A neutral Si interstitial in Si3Ge (Imm2) (32-atom cell, Si-rich) was studied in r²SCAN (remark: doubtful), where its E_f equals 3.71 eV. Within GGA-PBE, the neutral point defect V_O (site 1 of 4) in LaNb₂O₈Y (C2, no. 5) (24 atoms per supercell, pure elements as reference) (remark: doubtful: it includes the strain energy of another functional's geometry) is found to have an E_f of 5.44 eV. The neutral point defect V_As (site 1 of 4) in AlAs₄Ga₃ (P3m1, no. 156) (32 atoms per supercell, pure elements as reference) was studied in SevenNet-l3i5 (machine-learned potential), where its E_f equals 3.30 eV. The neutral point defect Inᵢ in cubic spinel CdIn₂O₄ (28 atoms per supercell, pure elements as reference) was studied in GGA-PBE, where its E_f equals 3.32 eV. A neutral Hf vacancy in HfTaNbC3 (P3m1) (24-atom cell, from the pure elements) was studied in SevenNet-0 (machine-learned potential), where its E_f equals 5.32 eV. Within GGA-PBEsol, the neutral point defect V_Si (next to 1 Ge, 3 Mo, 2 Nb and 4 Si) in Ge₃Mo₂Nb₂Si₅ (Amm2, no. 38) (36 atoms per supercell, pure elements as reference) is found to have an E_f of 3.38 eV. Within SevenNet-l3i5 (machine-learned potential), a neutral Ti-on-Co antisite in C15 TiCo2 (Fd-3m) (24-atom cell, Co-rich) is found to have an E_f of 1.07 eV. The neutral point defect V_Si in AsSiTa (P4/nmm, no. 129) (24 atoms per supercell, pure elements as reference) was studied in GGA-PBE, where its E_f equals 2.01 eV.